{"compound": "Yb2Au3Sn2", "space_group": "R-3m", "system": "119Sn Mössbauer spectrum", "method": "DFT (r2SCAN)", "mean isomer shift δ with respect to CaSnO3 or SnO2 [mm/s]": 1.84}
{"compound": "Y3PtSn2", "space_group": "Pnma", "system": "119Sn Mössbauer spectrum", "method": "DFT (r2SCAN)", "mean isomer shift δ with respect to CaSnO3 or SnO2 [mm/s]": 1.74}
{"compound": "SrIn2Sn3", "space_group": "C2/c", "system": "119Sn Mössbauer spectrum", "method": "DFT (r2SCAN)", "mean isomer shift δ with respect to CaSnO3 or SnO2 [mm/s]": 2.47}
{"compound": "Ta3NbSn", "space_group": "C2/c", "system": "119Sn Mössbauer spectrum", "method": "DFT (r2SCAN)", "mean isomer shift δ with respect to CaSnO3 or SnO2 [mm/s]": 1.34}
{"compound": "FePd15Sn4", "space_group": "P4/mmm", "system": "119Sn Mössbauer spectrum", "method": "DFT (r2SCAN)", "mean isomer shift δ with respect to CaSnO3 or SnO2 [mm/s]": 1.69}
{"compound": "potassium trifluorostannate(II) (KSnF3)", "space_group": "P-1", "system": "119Sn Mössbauer spectrum", "method": "DFT (r2SCAN)", "mean isomer shift δ with respect to CaSnO3 or SnO2 [mm/s]": 3.01}
{"compound": "Sn6AsSe3S2", "space_group": "C2/m", "system": "119Sn Mössbauer spectrum", "method": "r²SCAN+rVV10", "mean isomer shift δ with respect to CaSnO3 or SnO2 [mm/s]": 3.47}
{"compound": "Sn5Te7", "space_group": "C2/m", "system": "119Sn Mössbauer spectrum", "method": "r²SCAN+rVV10", "mean isomer shift δ with respect to CaSnO3 or SnO2 [mm/s]": 2.75}
{"compound": "La3Al2Sn4", "space_group": "C2/m", "system": "119Sn Mössbauer spectrum", "method": "DFT (r2SCAN)", "mean isomer shift δ with respect to CaSnO3 or SnO2 [mm/s]": 1.93}
{"compound": "GdNi2Sn2", "space_group": "P4/nmm", "system": "119Sn Mössbauer spectrum", "method": "DFT (r2SCAN)", "mean isomer shift δ with respect to CaSnO3 or SnO2 [mm/s]": 1.63}
{"compound": "LaPdSn5", "space_group": "P4/mmm", "system": "119Sn Mössbauer spectrum", "method": "DFT (r2SCAN)", "mean isomer shift δ with respect to CaSnO3 or SnO2 [mm/s]": 2.45}
{"compound": "Ba2SrPd4Sn3", "space_group": "P-4m2", "system": "119Sn Mössbauer spectrum", "method": "DFT (r2SCAN)", "mean isomer shift δ with respect to CaSnO3 or SnO2 [mm/s]": 1.86}
{"compound": "Ca4CoSn8", "space_group": "Pmm2", "system": "119Sn Mössbauer spectrum", "method": "DFT (r2SCAN)", "mean isomer shift δ with respect to CaSnO3 or SnO2 [mm/s]": 2.26}
{"compound": "LiCaSn", "space_group": "P-6m2", "system": "119Sn Mössbauer spectrum", "method": "DFT (r2SCAN)", "mean isomer shift δ with respect to CaSnO3 or SnO2 [mm/s]": 1.91}
{"compound": "Ca2Pd2Sn3", "space_group": "C2/m", "system": "119Sn Mössbauer spectrum", "method": "DFT (r2SCAN)", "mean isomer shift δ with respect to CaSnO3 or SnO2 [mm/s]": 1.92}
{"compound": "Co3Sn5Ge", "space_group": "C2/m", "system": "119Sn Mössbauer spectrum", "method": "DFT (r2SCAN)", "mean isomer shift δ with respect to CaSnO3 or SnO2 [mm/s]": 2.24}
{"compound": "Mg12InSn3", "space_group": "P4/mmm", "system": "119Sn Mössbauer spectrum", "method": "DFT (r2SCAN)", "mean isomer shift δ with respect to CaSnO3 or SnO2 [mm/s]": 2.03}
{"compound": "Y2Pd4GaSn3", "space_group": "P-4m2", "system": "119Sn Mössbauer spectrum", "method": "DFT (r2SCAN)", "mean isomer shift δ with respect to CaSnO3 or SnO2 [mm/s]": 1.62}
{"compound": "Mn2CuSn2", "space_group": "Pmma", "system": "119Sn Mössbauer spectrum", "method": "DFT (r2SCAN)", "mean isomer shift δ with respect to CaSnO3 or SnO2 [mm/s]": 1.86}
{"compound": "Ba2Pd3PtSn4", "space_group": "P-4m2", "system": "119Sn Mössbauer spectrum", "method": "DFT (r2SCAN)", "mean isomer shift δ with respect to CaSnO3 or SnO2 [mm/s]": 1.93}
{"compound": "CoSn", "space_group": "C2/m", "system": "119Sn Mössbauer spectrum", "method": "DFT (r2SCAN)", "mean isomer shift δ with respect to CaSnO3 or SnO2 [mm/s]": 1.72}
{"compound": "Li3Ni3Sn2", "space_group": "R3m", "system": "119Sn Mössbauer spectrum", "method": "DFT (r2SCAN)", "mean isomer shift δ with respect to CaSnO3 or SnO2 [mm/s]": 1.55}
{"compound": "AgSn2GeTe4", "space_group": "P2/m", "system": "119Sn Mössbauer spectrum", "method": "r²SCAN+rVV10", "mean isomer shift δ with respect to CaSnO3 or SnO2 [mm/s]": 3.10}
{"compound": "Sn3As4", "space_group": "C2/m", "system": "119Sn Mössbauer spectrum", "method": "r²SCAN+rVV10", "mean isomer shift δ with respect to CaSnO3 or SnO2 [mm/s]": 2.35}
{"compound": "Sn2O(CO3)", "space_group": "P212121", "system": "119Sn Mössbauer spectrum", "method": "DFT (r2SCAN)", "mean isomer shift δ with respect to CaSnO3 or SnO2 [mm/s]": 3.36}
{"compound": "BaRu3Sn6", "space_group": "Cmcm", "system": "119Sn Mössbauer spectrum", "method": "DFT (r2SCAN)", "mean isomer shift δ with respect to CaSnO3 or SnO2 [mm/s]": 2.01}
{"compound": "Sn3S4", "space_group": "R-3m", "system": "119Sn Mössbauer spectrum", "method": "r²SCAN+rVV10", "mean isomer shift δ with respect to CaSnO3 or SnO2 [mm/s]": 2.86}
{"compound": "Ba2MnPt4Sn3", "space_group": "P-4m2", "system": "119Sn Mössbauer spectrum", "method": "DFT (r2SCAN)", "mean isomer shift δ with respect to CaSnO3 or SnO2 [mm/s]": 1.75}
{"compound": "Ba4Sn5Ge2", "space_group": "P2/m", "system": "119Sn Mössbauer spectrum", "method": "DFT (r2SCAN)", "mean isomer shift δ with respect to CaSnO3 or SnO2 [mm/s]": 2.32}
{"compound": "La3Cu2Sn7", "space_group": "Cmmm", "system": "119Sn Mössbauer spectrum", "method": "DFT (r2SCAN)", "mean isomer shift δ with respect to CaSnO3 or SnO2 [mm/s]": 2.15}
{"compound": "BaIrSn3", "space_group": "I4mm", "system": "119Sn Mössbauer spectrum", "method": "DFT (r2SCAN)", "mean isomer shift δ with respect to CaSnO3 or SnO2 [mm/s]": 2.10}
{"compound": "MgSn3Br2Cl6", "space_group": "C2/m", "system": "119Sn Mössbauer spectrum", "method": "r²SCAN+rVV10", "mean isomer shift δ with respect to CaSnO3 or SnO2 [mm/s]": 4.32}